Computed values

crystal; space group; system; theory; remark; log10 of the permeability in atoms/(m s) (100 °C); log10 of the permeability in atoms/(m s) (400 °C); log10 of the permeability in atoms/(m s) (800 °C)
Ni2Al3; P-3m1; Cl migration by the interstitial mechanism, in the fastest direction, within the (001) plane, under 1 bar each of HCl and H2, as if the solution stayed dilute and no compound formed; r²SCAN + harmonic transition-state theory; "not checked against measurements; the lowest interstitial has a host atom off its site, which may take a high barrier to reach; in the undisturbed crystal it would dissolve less, bind to vacancies much more strongly and perhaps move faster; one hop wasn't confirmed by a DFT saddle, so a barrier may be higher; reaching this path from the most stable site may cost more"; -37.9; -13.2; -1.7
Ta2C (tantalum carbide); P-3m1; interstitial oxygen diffusion, direction of maximum diffusivity, lying in (001), in 1 bar H2O + 1 bar H2, extrapolated from the dilute limit ignoring compound formation; PBEsol + harmonic transition-state theory on rescaled r²SCAN geometries and vibrations; "not checked against measurements; one saddle of the network is mostly a move of host atoms, with an assumed prefactor"; -3.9; 6.8; 11.9
Mo3Si (molybdenum silicide); Pm-3n; interstitial boron diffusion, in 1 bar B2H6 + 1 bar H2, dilute limit assumed, compound phases excluded; PBEsol + harmonic transition-state theory on rescaled r²SCAN geometries and vibrations; not checked against measurements; -20.5; 1.0; 11.1
V2N (vanadium nitride); P-31m; interstitial fluorine diffusion, direction of maximum diffusivity, lying in (001), in 1 bar HF + 1 bar H2, extrapolated from the dilute limit ignoring compound formation; RPBE + harmonic transition-state theory on rescaled r²SCAN geometries and vibrations; "not checked against measurements; reaching this path from the most stable site may cost more"; -27.2; -7.5; 1.7
Al; Fm-3m; interstitial sulfur diffusion, in 1 bar H2S + 1 bar H2, dilute limit assumed, compound phases excluded; RPBE + harmonic transition-state theory on rescaled r²SCAN geometries and vibrations; "not checked against measurements; the barrier differs much at the rougher settings that chose the path"; -14.4; 1.0; 8.2
WSi2 (tungsten silicide); I4/mmm; interstitial nitrogen diffusion, direction of maximum diffusivity, lying in (001), in 1 bar NH3 + 1 bar H2, extrapolated from the dilute limit ignoring compound formation; r²SCAN+rVV10 + harmonic transition-state theory on rescaled r²SCAN geometries and vibrations; not checked against measurements; -40.3; -11.8; 1.5
HfB2 (hafnium boride); P6/mmm; interstitial hydrogen diffusion, tunneling neglected, fastest direction, which lies in the (001) plane, at 1 bar H2, assuming a dilute solution and no compound formation; RPBE + harmonic transition-state theory on rescaled r²SCAN geometries and vibrations; not checked against measurements; -13.8; 0.6; 7.3
Co; Fm-3m; Br migration by the interstitial mechanism, ferromagnetic, on the way Br takes a site of Co and pushes that atom out, under 1 bar each of HBr and H2, as if the solution stayed dilute and no compound formed; PBEsol + harmonic transition-state theory on rescaled RPBE geometries and vibrations; "not checked against measurements; the small cell strains the interstitial, raising its energy; the small cell strains the saddle, raising its energy; one saddle of the network is mostly a move of host atoms, with an assumed prefactor"; -78.2; -35.2; -15.2